{"compound": "TiRuSr2O6", "space_group": "P4/mmm", "system": "(001)-plane biaxial strain: -0.8%", "method": "PBE", "volume [Å³/atom]": 12.2}
{"compound": "TaScSr2O6", "space_group": "C2/c", "method": "PBEsol", "lattice constant a [Å]": 7.978, "lattice constant b [Å]": 8.095, "lattice constant c [Å]": 8.003, "density [g/cm³]": 6.389, "mean distance to the nearest neighbour [Å]": 2.114, "β of the conventional cell [°]": 90.03}
{"compound": "HAlO2", "system": "sheet, -1.2% uniaxial strain in its plane, at right angles to a shortest lattice vector", "method": "revPBE", "ionization potential [eV]": 5.77}
{"compound": "In4N3Cl3", "system": "two-dimensional (2D) nanosheet", "method": "PBEsol", "remark": "doubtful", "electron affinity [eV]": 4.54}